DFT results

| crystal | system | theory | remark | energy of the transition state less that on the clean surface, both relative to the gas [eV] |
|---|---|---|---|---|
| HCOOH* → CHOH* + O* step on the (0001) facet of Ru precovered with 1.3 hfac per nm² | 1.59 nm² cell, hfac: hexafluoroacetylacetonate | r²SCAN+rVV10//rev-vdW-DF2 | the same calculation in rev-vdW-DF2 missed its lab check on clean surfaces' barriers; the clean surface's cell may differ in width | 0.18 |